an individual Ge atom on the (211) surface of Mo was studied in transition-state theory on RPBE with r2SCAN+rVV10's prefactor (remark: the same calculation in r2SCAN+rVV10 missed its lab check on barriers), where its per-path rate constant for hopping in the lowest-barrier direction at 25 °C equals 260000 s⁻¹, its per-path rate constant for hopping in the lowest-barrier direction at 100 °C equals 6.6e+06 s⁻¹, its per-path rate constant for hopping in the lowest-barrier direction at 250 °C equals 2.6e+08 s⁻¹ and its per-path rate constant for hopping in the lowest-barrier direction at 400 °C equals 2.1e+09 s⁻¹.

Within transition-state theory on RPBE with r2SCAN+rVV10's prefactor, a Ni monomer on the bare WC(0001) surface with W termination (remark: the same calculation in r2SCAN+rVV10 missed its lab check on barriers) is found to have a per-path rate constant for hopping in the lowest-barrier direction at 25 °C of 300000 s⁻¹, a per-path rate constant for hopping in the lowest-barrier direction at 100 °C of 8e+06 s⁻¹, a per-path rate constant for hopping in the lowest-barrier direction at 250 °C of 3.4e+08 s⁻¹ and a per-path rate constant for hopping in the lowest-barrier direction at 400 °C of 2.7e+09 s⁻¹.

a single V adatom on clean AlN(10-10) was studied in transition-state theory on r2SCAN+rVV10 (remark: this method missed its lab check on barriers; the search for paths was incomplete; a saddle lies slightly off the traced path; assumes that the spin changes freely along the path; the prefactor is assumed, and may be tenfold off), where its per-path rate constant for hopping in the lowest-barrier direction at 25 °C equals 280 s⁻¹, its per-path rate constant for hopping in the lowest-barrier direction at 100 °C equals 41000 s⁻¹, its per-path rate constant for hopping in the lowest-barrier direction at 250 °C equals 1.2e+07 s⁻¹ and its per-path rate constant for hopping in the lowest-barrier direction at 400 °C equals 2.9e+08 s⁻¹.

Within transition-state theory on RPBE with r2SCAN+rVV10's prefactor, a single cobalt adatom on aluminum (111) subjected to 3% in-plane biaxial compression (remark: not checked against measurements; the adatom is metastable, as it's lower once it enters or rearranges the surface; functionals disagree on its spin; only a scale, as the barrier is under 3 kT) is found to have a per-path rate constant for hopping in the lowest-barrier direction at 400 °C of 2.4e+11 s⁻¹.